DFT results

bixbyite In2O3, Ni_{i} center, net charge +4 e / hybrid DFT (HSE06) / distance between Ni and its 6 nearest O neighbours: 1.89 angstrom / harmonic nickel–oxygen stretch constant for the 6 closest oxygen atoms: 8.0 eV/Å²